DFT results

PBE predicts that tetragonal Ruddlesden-Popper Sr3Hf2O7 ([110] axis strained by +2.4%, remaining dimensions unchanged) has a mean distance to the nearest neighbour of 2.211 Å, a shortest distance from Hf to its first shell of neighbours of 2.072 Å and a longest distance from Hf to its first shell of neighbours of 2.094 Å. PBEsol predicts that rhombohedral Ti3V2CN4 (No. 160) (shear strain of +1.8% between the [0001] and [1-100] directions) has a mean distance to the nearest neighbour of 2.054 Å, a shortest distance from Ti to its first shell of neighbours of 2.055 Å and a longest distance from Ti to its first shell of neighbours of 2.125 Å. r²SCAN gives rhombohedral TaNbGe2 (No. 166) a theoretical band gap of 0.00 eV. MACE-MPA-0 (machine-learned potential) gives Na2ZnSe2 (Ibam) a formation energy of -0.95 eV per atom. PBEsol gives orthorhombic NaBF4 (shear strain of +3.6% between the [010] and [001] directions) an electron effective mass of 0.64 electron masses. LDA gives monoclinic HfTi3Si4 (No. 6) a formation energy of -0.87 eV per atom. r2SCAN+D3(BJ) gives W2SSe3 (P3m1) (+0.75% uniaxial strain along [1-100]) a volume of 19.9 Å³ per atom. HSE06 gives orthorhombic AlAgSTe (No. 25) a theoretical smallest direct gap of 0.533 eV. When unstrained NaNbO3 (Pbcm) is measured, the band gap is 3.4 eV (approximate typical value). HSE06@PBE predicts that ilmenite-type NaNbO3 (uniaxial [11-20] strain of -2%) has a theoretical band gap of 5.98 eV. r2SCAN+rVV10 predicts that GeBi2Ga2Te7 (P3m1) (at 3 GPa) (remark: doubtful: the average over energy may be far from the value at the Fermi level itself, and can even change the other way) has a density of states within about 0.4 eV of the Fermi level of 0.278 states/eV per atom. PBE0@PBE gives trigonal Al3AsSb2 (No. 156) ((10-10) biaxial strain, ε∥ = -3%, ε⊥ = 0) a theoretical smallest direct gap of 1.752 eV. PBE gives orthorhombic Re3B (No. 63) a longest distance from Re to its first shell of neighbours of 2.248 Å.